Ruddlesden-Popper form of Sr₃Ti₂O₇, (001)-oriented film under 0% biaxial strain, space group I4/mmm, axes of the ideal Ruddlesden-Popper cell with a ≤ b by DFT (PBEsol) (remark: the same calculation in r2SCAN+rVV10 missed its lab check; r2SCAN+rVV10 missed a lab check of how strain shifts anatase's soft mode) -> soft-mode frequency along a 87 cm-1, soft-mode frequency along b 87 cm-1, soft-mode frequency along c 190 cm-1, soft-mode share of the ionic permittivity along a 0.30, soft-mode share of the ionic permittivity along b 0.30, soft-mode share of the ionic permittivity along c 0.34
rutile TiO₂ supercell (8 formula units) with 1 Al and 1 V substituting for Ti atoms, lowest-energy configuration found, relaxed to zero stress, space group P1, parent rutile axes with a ≤ b by DFT (PBEsol) (remark: the same calculation in r2SCAN+rVV10 missed its lab check; the cell is polar, so this may be a frozen ferroelectric's response; undoped rutile TiO2 comes out much too soft) -> soft-mode frequency along a 128 cm-1, soft-mode frequency along b 123 cm-1, soft-mode frequency along c 149 cm-1, soft-mode share of the ionic permittivity along a 0.27, soft-mode share of the ionic permittivity along b 0.24, soft-mode share of the ionic permittivity along c 0.13
perovskite SrTiO3 with 3 Ba for Sr in 4 formula units, lowest arrangement found, (111) film clamped to the lattice of SrRuO3, space group Pm, pseudocubic axes a ≤ b ≤ c by DFT (PBEsol) (remark: the same calculation in r2SCAN+rVV10 missed its lab check; for one orientation of the dopants; the cell is polar, so this may be a frozen ferroelectric's response; r2SCAN+rVV10 missed a lab check of how strain shifts anatase's soft mode; omits the quantum motion that keeps real SrTiO3 non-polar) -> soft-mode frequency along a 158 cm-1, soft-mode frequency along b 160 cm-1, soft-mode frequency along c 160 cm-1, soft-mode share of the ionic permittivity along a 0.46, soft-mode share of the ionic permittivity along b 0.11, soft-mode share of the ionic permittivity along c 0.11
rutile TiO2 with 1 Ga for Ti and 1 Sb for Ti in 8 formula units, lowest arrangement found, stress-free, space group Imm2, the ideal rutile cell's axes a ≤ b by DFT (PBEsol) (remark: the same calculation in r2SCAN+rVV10 missed its lab check; the cell is polar, so this may be a frozen ferroelectric's response; undoped rutile TiO2 comes out much too soft) -> soft-mode frequency along a 36 cm-1, soft-mode frequency along b 36 cm-1, soft-mode frequency along c 88 cm-1, soft-mode share of the ionic permittivity along a 0.23, soft-mode share of the ionic permittivity along b 0.23, soft-mode share of the ionic permittivity along c 0.79
Ruddlesden-Popper form of Sr₃Zr₂O₇, sp. gr. Cmc21, zero external stress, indexed on the ideal Ruddlesden-Popper cell, b ≥ a by r2SCAN+rVV10 (remark: this method missed its lab check) -> soft-mode frequency along a 133 cm-1, soft-mode frequency along b 133 cm-1, soft-mode frequency along c 158 cm-1, soft-mode share of the ionic permittivity along a 0.21, soft-mode share of the ionic permittivity along b 0.21, soft-mode share of the ionic permittivity along c 0.14
a (101) superlattice of rutile TiO2 and HfO2, 2 and 1 cation planes in turn, stress-free, space group P21/c, the ideal rutile cell's axes by DFT (PBEsol) (remark: the same calculation in r2SCAN+rVV10 missed its lab check; the rutile cell can't hold a distortion that may lower it; undoped rutile TiO2 comes out much too soft) -> soft-mode frequency along a 64 cm-1, soft-mode frequency along b 46 cm-1, soft-mode frequency along c 64 cm-1, soft-mode share of the ionic permittivity along a 0.25, soft-mode share of the ionic permittivity along b 0.69, soft-mode share of the ionic permittivity along c 0.46
layered perovskite Sr₂TiO₄ (Ruddlesden-Popper type) with Pb occupying 4 of the Sr sites in every 4 formula units, lowest arrangement found, stress-free, space group P21/m, the ideal Ruddlesden-Popper cell's axes a ≤ b by DFT (PBEsol) (remark: the same calculation in r2SCAN+rVV10 missed its lab check) -> soft-mode frequency along a 144 cm-1, soft-mode frequency along b 116 cm-1, soft-mode frequency along c 184 cm-1, soft-mode share of the ionic permittivity along a 0.54, soft-mode share of the ionic permittivity along b 0.15, soft-mode share of the ionic permittivity along c 0.44
rutile TiO2 with 2 Y for Ti and 1 O vacancy in 8 formula units, lowest arrangement found, (110) film at 0% biaxial strain, space group Imm2, the ideal rutile cell's axes a ≤ b by r2SCAN+rVV10 (remark: this method missed its lab check; for one orientation of the dopants; r2SCAN+rVV10 missed a lab check of how strain shifts anatase's soft mode; undoped rutile TiO2 comes out much too soft) -> soft-mode frequency along a 251 cm-1, soft-mode frequency along b 251 cm-1, soft-mode frequency along c 123 cm-1, soft-mode share of the ionic permittivity along a 0.29, soft-mode share of the ionic permittivity along b 0.29, soft-mode share of the ionic permittivity along c 0.27
a (100) superlattice of rutile TiO2 and SnO2, 3 and 3 cation planes in turn, stress-free, space group P2, the ideal rutile cell's axes by DFT (PBEsol) (remark: the same calculation in r2SCAN+rVV10 missed its lab check; the cell is polar, so this may be a frozen ferroelectric's response; undoped rutile TiO2 comes out much too soft) -> soft-mode frequency along a 233 cm-1, soft-mode frequency along b 203 cm-1, soft-mode frequency along c 230 cm-1, soft-mode share of the ionic permittivity along a 0.55, soft-mode share of the ionic permittivity along b 0.78, soft-mode share of the ionic permittivity along c 0.17
perovskite SrTiO₃:Hf (3 Hf_Ti per 8 f.u.), stress-free P1 structure, one SQS configuration, axes of the pseudocubic cell with a ≤ b ≤ c by DFT (LDA) (remark: the same calculation in r2SCAN+rVV10 missed its lab check; the cell is polar, so this may be a frozen ferroelectric's response; omits the quantum motion that keeps real SrTiO3 non-polar) -> soft-mode frequency along a 82 cm-1, soft-mode frequency along b 81 cm-1, soft-mode frequency along c 182 cm-1, soft-mode share of the ionic permittivity along a 0.20, soft-mode share of the ionic permittivity along b 0.15, soft-mode share of the ionic permittivity along c 0.18
rutile-structured TiO₂ with 1 lanthanum substituted for titanium and 1 interstitially incorporated hydrogen per 16 formula units, lowest-energy configuration found, relaxed to zero stress, space group P1, parent rutile axes with a ≤ b by DFT (PBEsol) (remark: the same calculation in r2SCAN+rVV10 missed its lab check; the rutile cell is partly reconstructed; the rutile cell can't hold a distortion that may lower it; the cell is polar, so this may be a frozen ferroelectric's response; undoped rutile TiO2 comes out much too soft) -> soft-mode frequency along a 107 cm-1, soft-mode frequency along b 43 cm-1, soft-mode frequency along c 43 cm-1, soft-mode share of the ionic permittivity along a 0.20, soft-mode share of the ionic permittivity along b 0.29, soft-mode share of the ionic permittivity along c 0.26
LaScO₃ with the perovskite structure, (001) epitaxial film at a biaxial misfit strain of -3%, P21/m phase, pseudocubic axes chosen so that a ≤ b by DFT (PBEsol) (remark: the same calculation in r2SCAN+rVV10 missed its lab check; r2SCAN+rVV10 missed a lab check of how strain shifts anatase's soft mode) -> soft-mode frequency along a 172 cm-1, soft-mode frequency along b 142 cm-1, soft-mode frequency along c 98 cm-1, soft-mode share of the ionic permittivity along a 0.11, soft-mode share of the ionic permittivity along b 0.46, soft-mode share of the ionic permittivity along c 0.11
perovskite-type CaTiO₃ co-doped on the Ti sublattice with 1 Y and 1 Ta per 8 formula units, stress-free P1 cell, most stable ordering found, pseudocubic frame with a ≤ b ≤ c by DFT (PBEsol) (remark: the same calculation in r2SCAN+rVV10 missed its lab check; the cell is polar, so this may be a frozen ferroelectric's response) -> soft-mode frequency along a 60 cm-1, soft-mode frequency along b 67 cm-1, soft-mode frequency along c 75 cm-1, soft-mode share of the ionic permittivity along a 0.49, soft-mode share of the ionic permittivity along b 0.17, soft-mode share of the ionic permittivity along c 0.30
perovskite SrTiO3 with 1 C for Ti in 8 formula units, stress-free, space group P1, pseudocubic axes a ≤ b ≤ c by r2SCAN+rVV10 (remark: this method missed its lab check; the cell is polar, so this may be a frozen ferroelectric's response; omits the quantum motion that keeps real SrTiO3 non-polar) -> soft-mode frequency along a 150 cm-1, soft-mode frequency along b 73 cm-1, soft-mode frequency along c 32 cm-1, soft-mode share of the ionic permittivity along a 0.23, soft-mode share of the ionic permittivity along b 0.11, soft-mode share of the ionic permittivity along c 0.11
perovskite CaTiO3 with 1 Al for Ti and 1 F for O in 8 formula units, lowest arrangement found, stress-free, space group P1, pseudocubic axes a ≤ b ≤ c by DFT (LDA) (remark: the same calculation in r2SCAN+rVV10 missed its lab check; the cell is polar, so this may be a frozen ferroelectric's response) -> soft-mode frequency along a 104 cm-1, soft-mode frequency along b 110 cm-1, soft-mode frequency along c 89 cm-1, soft-mode share of the ionic permittivity along a 0.10, soft-mode share of the ionic permittivity along b 0.11, soft-mode share of the ionic permittivity along c 0.12
perovskite-type BaTiO₃ co-doped on the Ti sublattice with 1 Y and 1 Ta per 8 formula units, lowest-energy configuration found, zero stress, space group Cm, pseudocubic axes with a ≤ b ≤ c by r2SCAN+rVV10 (remark: this method missed its lab check; the cell is polar, so this may be a frozen ferroelectric's response) -> soft-mode frequency along a 143 cm-1, soft-mode frequency along b 143 cm-1, soft-mode frequency along c 160 cm-1, soft-mode share of the ionic permittivity along a 0.12, soft-mode share of the ionic permittivity along b 0.12, soft-mode share of the ionic permittivity along c 0.38
TiO₂:Hf (rutile, 1 Hf_Ti in 8 f.u.), Cm phase, epitaxially strained in the (110) plane to match IrO₂, ideal rutile parent axes ordered a ≤ b by DFT (LDA) (remark: the same calculation in r2SCAN+rVV10 missed its lab check; functionals give different space groups; for one orientation of the dopants; the cell is polar, so this may be a frozen ferroelectric's response; r2SCAN+rVV10 missed a lab check of how strain shifts anatase's soft mode; undoped rutile TiO2 comes out much too soft) -> soft-mode frequency along a 25 cm-1, soft-mode frequency along b 25 cm-1, soft-mode frequency along c 25 cm-1, soft-mode share of the ionic permittivity along a 0.39, soft-mode share of the ionic permittivity along b 0.39, soft-mode share of the ionic permittivity along c 0.17
superlattice of alternating rutile TiO₂ and SnO₂ layers in the (001) orientation, 3 and 1 cation planes in turn, stress-free, space group Imma, the ideal rutile cell's axes a ≤ b by DFT (LDA) (remark: the same calculation in r2SCAN+rVV10 missed its lab check; undoped rutile TiO2 comes out much too soft) -> soft-mode frequency along a 76 cm-1, soft-mode frequency along b 76 cm-1, soft-mode frequency along c 85 cm-1, soft-mode share of the ionic permittivity along a 0.66, soft-mode share of the ionic permittivity along b 0.66, soft-mode share of the ionic permittivity along c 0.64
TiO₂ anatase, pseudomorphic (112) layer, biaxial strain ε∥ = -3%, C2/c, indexed on the ideal anatase cell with b ≥ a by DFT (PBEsol) (remark: the same calculation in r2SCAN+rVV10 missed its lab check; r2SCAN+rVV10 missed a lab check of how strain shifts anatase's soft mode) -> soft-mode frequency along a 225 cm-1, soft-mode frequency along b 225 cm-1, soft-mode frequency along c 344 cm-1, soft-mode share of the ionic permittivity along a 0.47, soft-mode share of the ionic permittivity along b 0.47, soft-mode share of the ionic permittivity along c 0.92
perovskite SrTiO₃:Hf (1 Hf_Ti per 4 f.u.), stress-free, space group P1, pseudocubic axes a ≤ b ≤ c by DFT (PBEsol) (remark: the same calculation in r2SCAN+rVV10 missed its lab check; the cell is polar, so this may be a frozen ferroelectric's response; omits the quantum motion that keeps real SrTiO3 non-polar) -> soft-mode frequency along a 90 cm-1, soft-mode frequency along b 92 cm-1, soft-mode frequency along c 45 cm-1, soft-mode share of the ionic permittivity along a 0.20, soft-mode share of the ionic permittivity along b 0.17, soft-mode share of the ionic permittivity along c 0.18
gallium- and molybdenum-doped TiO₂ anatase (2 Ga and 1 Mo in place of titanium in 8 formula units), configuration: lowest energy found, stress: zero, space group: Cm, axes: ideal anatase with a ≤ b by DFT (LDA) (remark: the same calculation in r2SCAN+rVV10 missed its lab check) -> soft-mode frequency along a 260 cm-1, soft-mode frequency along b 159 cm-1, soft-mode frequency along c 318 cm-1, soft-mode share of the ionic permittivity along a 0.33, soft-mode share of the ionic permittivity along b 0.13, soft-mode share of the ionic permittivity along c 0.31
rutile-phase TiO₂ containing 1 La in place of Ti and 1 F in place of O per 16 formula units, energetically most favorable arrangement found, stress-free monoclinic cell (Cm), referred to ideal rutile axes with a ≤ b by r2SCAN+rVV10 (remark: this method missed its lab check; the rutile cell is partly reconstructed; the rutile cell can't hold a distortion that may lower it; the cell is polar, so this may be a frozen ferroelectric's response; undoped rutile TiO2 comes out much too soft) -> soft-mode frequency along a 55 cm-1, soft-mode frequency along b 55 cm-1, soft-mode frequency along c 62 cm-1, soft-mode share of the ionic permittivity along a 0.41, soft-mode share of the ionic permittivity along b 0.35, soft-mode share of the ionic permittivity along c 0.32
anatase TiO2 with 1 Hf for Ti in 8 formula units, (001) film at +2% biaxial strain, space group P2, the ideal anatase cell's axes a ≤ b by DFT (LDA) (remark: the same calculation in r2SCAN+rVV10 missed its lab check; the cell is polar, so this may be a frozen ferroelectric's response; r2SCAN+rVV10 missed a lab check of how strain shifts anatase's soft mode) -> soft-mode frequency along a 100 cm-1, soft-mode frequency along b 100 cm-1, soft-mode frequency along c 100 cm-1, soft-mode share of the ionic permittivity along a 0.15, soft-mode share of the ionic permittivity along b 0.15, soft-mode share of the ionic permittivity along c 0.11
anatase TiO2 with 1 Sr for Ti and 2 F for O in 8 formula units, lowest arrangement found, stress-free, space group P-42m, the ideal anatase cell's axes a ≤ b by r2SCAN+rVV10 (remark: this method missed its lab check) -> soft-mode frequency along a 49 cm-1, soft-mode frequency along b 49 cm-1, soft-mode frequency along c 259 cm-1, soft-mode share of the ionic permittivity along a 0.11, soft-mode share of the ionic permittivity along b 0.11, soft-mode share of the ionic permittivity along c 0.19